K2Li2ZrSe4 (space group C2/m) by r²SCAN → calculated smallest direct gap 1.217 eV
ordered Ga$_{0.5}$In$_{0.5}$S (space group R3m), with the lattice vectors of ScInS$_2$ by r²SCAN (remark: doubtful: a control may not isolate what it is meant to, or may not be quite as described) → calculated smallest direct gap 1.077 eV
chalcopyrite CuTlTe$_2$ by HISS (remark: doubtful) → calculated smallest direct gap 0.472 eV
ordered CdSe$_{0.5}$Te$_{0.5}$ (space group I-42d) by HSE06 → calculated smallest direct gap 1.405 eV